r2SCAN meta-GGA gives a Zn atom (neighbours O at 1.89, 1.94 and 2.07 Å; H at 1.71 Å; nearest metal Ga at 2.66 Å; 1.71 Å from the defect) at interstitial H (charge -1; as H on metal; nearest metals Zn at 1.7 Å, In at 1.8 Å, Zn at 2.9 Å, Ga at 3.2 Å and In at 3.4 Å) in amorphous InGaZnO₄ cooled from the melt at 270 K/ps (remark: such values missed their lab check; a learned potential made the glass; usually not the lowest form at this charge; includes a lasting rearrangement of the glass) a quadrupole coupling C_Q of ⁶⁷Zn of -22.2 MHz and a field-gradient asymmetry η of 0.41.